Calculated properties

Calculations on Cs5P2I [I4/mcm] with r²SCAN+rVV10 shifted to the HSE06 gap yield a refractive index at 589 nm (across c) of 2.57 and a refractive index at 589 nm (along c) of 2.64.

With r2SCAN, we obtain for LaNiSi3 [I4mm] a states at the Fermi level of 0.21 per eV per atom.